First-principles data

At the r2SCAN+rVV10 level, a single Ge adatom on bare CoSi2(111), ending in a Si-Co-Si trilayer (remark: not checked against measurements) shows an adsorption energy from the free atom (negative if bound) of -4.778 eV.
At the r²SCAN level, Y substituting for Si in molybdenum disilicide (space group #139) (remark: not checked against measurements; may not be converged with the cell's size) shows a solution energy (against bulk Y and bulk Si) of 3.14 eV.
At the transition-state theory on RPBE level, a single Hf adatom at a close-packed step on vicinal Ni(100) (remark: the same calculation in r2SCAN+rVV10 missed its lab check on barriers; the adatom is metastable, as it's lower once it enters or rearranges the surface) shows a rate per path of hopping along the step's foot (25 °C) of 2.6e+06 s⁻¹, a rate per path of hopping along the step's foot (100 °C) of 3.9e+07 s⁻¹, a rate per path of hopping along the step's foot (250 °C) of 8.6e+08 s⁻¹ and a rate per path of hopping along the step's foot (400 °C) of 4.8e+09 s⁻¹.
At the r²SCAN level, monoclinic (P21/c) Hf0.5Zr0.5O2 with uncompensated vacancies on 1.56% of the O sites (clamped to the polar phase's (111) plane at +2% biaxial strain, in its own lowest orientation, one quasi-random Hf16Zr16O63 cell) (remark: not checked against measurements) shows an energy relative to the polar Pca21 film of -17.4 meV per formula unit.
At the PW6B95-D3(BJ)//ωB97X-D3(BJ) level, the homogeneous gas reaction SiH(CH3)3 + NH2 → Si(CH3)3 + NH3 (abstraction route) shows a reaction enthalpy at 298 K of -55.4 kJ/mol.
According to DD-PBE0 on HSE06 geometries, a defect pair of a substitutional B impurity and a native C interstitial in cubic diamond (carbon) (charge 0, spin 1/2, about Cs symmetry, nucleus: C with 3 C at 1.25 to 1.44 Å and 1 B at 1.89 Å, part of the defect, 1.25 Å from the atom with the most spin) has an isotropic ¹³C hyperfine coupling a of -31.5 MHz, an axial ¹³C hyperfine coupling b (A∥ = a + 2b) of -5.59 MHz and a net spin on the atom (in its Voronoi cell) of -0.015 electrons.
According to r2SCAN+rVV10, a gain peak (mostly the O-H stretch of OH bonded to Si) in the infrared difference spectrum (after less before, reacting groups only, field normal to the surface, 20 cm-1 line width) of the step O-H* + O-MoOCl3* → (O)2MoOCl2* + HCl (earlier: MoOCl4 binds at O-H and loses Cl as HCl) on a-SiO2 terminated by OH at an areal density of 4.1 nm⁻² (computational cell 1.5 nm² in area) (remark: such values missed their lab check in r2SCAN+rVV10; one small patch, and a learned potential made the glass; the product may have lower forms) has a harmonic wavenumber of 3844 cm-1.
At the r²SCAN level, an In atom (bonded to 6 O; 3.73 Å from the defect) at an O vacancy with one H 3.5 Å away (charge -1; as H on metal; the missing O was bonded to 2 In and 1 Ga; the metals nearest to the vacant site are In at 1.7 Å, In at 1.8 Å, In at 2.1 Å, In at 3.0 Å and In at 3.6 Å) in amorphous indium gallium zinc oxide with an atomic ratio of In:Ga:Zn = 4:1:1 (remark: such values missed their lab check, which had only other elements; a learned potential made the glass; it may ionize in a larger cell; metals trap two of the electrons, and in HSE06 such forms are almost never as stable as charge +1) shows a quadrupole coupling C_Q of ¹¹⁵In of -134 MHz and a field-gradient asymmetry η of 0.69.
At the DD-PBE0 on HSE06 geometries level, C on O's site next to Y on Hf's site in monoclinic HfO2 (space group P21/c) (charge +2, spin 1/2, on the O site with 3 Hf at a mean 2.08 Å, about C1 symmetry, nucleus: Hf with 7 O at 2.09 to 2.20 Å, 2.92 Å from the atom with the most spin) shows a net spin on the atom (in its Voronoi cell) of 0.010 electrons.
According to r2SCAN with HSE06 band edges, Pd on Zr's site in ZrO2 (space group P42/nmc) (remark: a further charge may be stable) has a highest stable charge of 3 e.
At the r²SCAN level, an In atom (bonded to 5 O; 2.83 Å from the defect) at interstitial H (charge -1; as a hydroxyl; nearest metals Zn at 2.4 Å, Zn at 2.5 Å, Ga at 2.5 Å, In at 2.8 Å and Ga at 3.0 Å) in amorphous In-Ga-Zn oxide (In:Ga:Zn = 2:1:3) (remark: not checked against measurements; a learned potential made the glass; metals trap two of the electrons, and in HSE06 such forms are almost never as stable as charge +1; includes a lasting rearrangement of the glass; without the cell's charged background, about 0.2 eV higher per unit of positive charge; with the core hole its sign may differ) shows an initial-state In 1s binding-energy shift (relative to its element's mean in the defect-free film) of 0.06 eV and an initial-state In 1s binding-energy shift (relative to the same atom without the defect) of 0.09 eV.
According to ωB97M-V//r2SCAN+rVV10, the ligand transfer F* + HI → I* + HF, which hands I to a top Ga atom (originally bonded to 5 F) on 5-coordinated surface site of GaF3 (01-12) (periodic surface cell, 2.01 nm² in area) (remark: r2SCAN+rVV10 missed its lab check on barriers; a barrierless path may exist; a lower path may exist; the saddle may be that of another motion) has an activation barrier (from the adsorbed state) of 0.75 eV, a transition-state energy (relative to the separated reactants) of -0.14 eV and a reverse barrier (from the adsorbed products) of 0.05 eV.